Within DD-PBE0 on HSE06 geometries, the calcium–hydrogen complex (Ca$_\text{Hf}$–H$_\text{i}$) in monoclinic hafnia (charge 0, spin 1/2, about C1 symmetry, nucleus: Ca with 1 H at 2.18 Å and 7 O at 2.21 to 2.48 Å, part of the defect, 2.48 Å from the atom with the most spin) (remark: this charge is never the stable one; the isotropic part lacks core polarization) is found to have an isotropic ⁴³Ca hyperfine coupling a of -0.18 MHz and an axial ⁴³Ca hyperfine coupling b (A∥ = a + 2b) of -1.22 MHz.

Ca on Y's site next to a vacancy of O in cubic Y2O3 [Ia-3] (charge 0, spin 1/2, on the Y site with 6 O at a mean 2.28 Å, about C1 symmetry, nucleus: Ca with 5 O at 2.27 to 2.36 Å, part of the defect, 4.22 Å from the atom with the most spin) was studied in HSE (remark: the isotropic part lacks core polarization), where its isotropic ⁴³Ca hyperfine coupling a equals -20.4 MHz and its axial ⁴³Ca hyperfine coupling b (A∥ = a + 2b) equals -2.36 MHz.